* Pt3Rh (space group Pm-3m): SCAN volume 14.4 Å³/atom
* Ba2LaTaO6 (space group C2/m): DD-r2SCANH computed smallest direct gap 6.131 eV
* Sn3S5Se (space group P31m), +1.5% biaxial strain in the (0001) plane: r2SCAN+D3(BJ) strain normal to the (0001) plane -1.244 %
* Zr2WMo3N6 (space group P312): PET-OMat-S (machine-learned potential) volume 10.8 Å³/atom
* SnSc4Se7 (space group P-3m1): rVV10 bulk modulus 38 GPa
* Ge2HfN4 (space group R3m): LDA (remark: doubtful: it includes the strain energy of another functional's geometry) formation energy -0.87 eV/atom
* Cd2AlPO2 (space group Cmc21): r2SCAN+D3(BJ) electron effective mass 0.17 m_e
* spinel titanium(IV) sulfide, -2.25% biaxial strain in the (110) plane, other dimensions held: PET-MAD-S 1.6+D3(BJ) (machine-learned potential) (remark: without LO-TO splitting) highest zone-center phonon 417 cm-1
* Be3HgTe4 (space group P-43m), +3% biaxial strain in the (110) plane: HSE06 computed smallest direct gap 1.589 eV
* Ge2Si (space group P3m1), -2.25% biaxial strain in the (0001) plane, other dimensions held: PET-OMat-S (machine-learned potential) energy relative to the unstrained cell 13.13 meV/atom, mean in-plane stress, positive in tension -4.337 GPa
* LaZr3Al8 (space group P3m1): PBEsol elastic constant C33 157.2 GPa, elastic constant C44 78.24 GPa, Poisson's ratio (Hill average) 0.200, longitudinal speed of sound in a polycrystal 6.520 km/s, transverse speed of sound in a polycrystal 3.991 km/s, elastic Debye temperature 495.8 K
* Mg5OTe4 (space group I-4m2): r2SCAN+D3(BJ) (remark: without LO-TO splitting) highest zone-center phonon 396 cm-1